DFT results

scalar-relativistic LDA run on an isolated pair of neutral Ni and Cs atoms, lowest electronic state found, classical scattering by the repulsive part of the potential, by centre-of-mass energy (remark: not checked against measurements) finished: momentum-transfer cross section (at 100 eV) = 4.20 Å², momentum-transfer cross section (at 300 eV) = 2.75 Å², momentum-transfer cross section (at 1000 eV) = 1.56 Å², momentum-transfer cross section (at 3000 eV) = 0.825 Å²
transition-state theory with Eckart tunneling on ωB97M-V//ωB97X-D3(BJ) run on gas-phase reaction Ru(tmm)(CO)2 + HOSiH2OSiH2OH → RuH(OSiH2OSiH2OH)(tmm)(CO)2, second reactant: a molecular model of a pair of neighbouring silanols; surface modeled: silica; tmm: trimethylenemethane (remark: not checked against measurements; in ωB97M-V at 300 °C it's limited by the product's own Gibbs energy, so only an upper bound; the pair has a much lower bound form, so the molecule may stay on the site instead; the new group bends back onto the metal, which a surface may not allow; a proton relay through the neighboring OH wasn't searched, and can be far lower; a species has a lower, rearranged form; needs a change of spin, so may be far slower; a species is a high-lying triplet, not what would really form) finished: log10 of the rate constant in cm³ molecule⁻¹ s⁻¹ (100 °C, singlet path, high-pressure limit) = -32.8, log10 of the rate constant in cm³ molecule⁻¹ s⁻¹ (200 °C, singlet path, high-pressure limit) = -29.1, log10 of the rate constant in cm³ molecule⁻¹ s⁻¹ (300 °C, singlet path, high-pressure limit) = -26.5, log10 of the rate constant in cm³ molecule⁻¹ s⁻¹ (400 °C, singlet path, high-pressure limit) = -24.7
transition-state theory on CCSD(T)//PBE0-D3(BJ) run on gas-phase reaction PH2(NMe2) → PH3 + MeN=CH2 (remark: not checked against measurements) finished: log10 of the high-pressure rate constant in s⁻¹ (200 °C) = -21.2, log10 of the high-pressure rate constant in s⁻¹ (300 °C) = -15.2, log10 of the high-pressure rate constant in s⁻¹ (400 °C) = -10.9
PBEsol ΔSCF on HSE06 geometries run on Al2O3/Ge(001) stack, O atom (bonded to 3 Al at 1.77 to 1.88 Å; 6.0 Å into the amorphous Al2O3 from the interface) in a stack (remark: atoms' shifts narrowly missed their lab check; one small model of the interface) finished: core-level O 1s binding-energy shift (relative to the mean line inside the amorphous Al2O3) = 0.44 eV, initial-state part of the O 1s shift (relative to the mean line inside the amorphous Al2O3) = 0.38 eV, final-state (screening) part of the O 1s shift (relative to the mean line inside the amorphous Al2O3) = 0.06 eV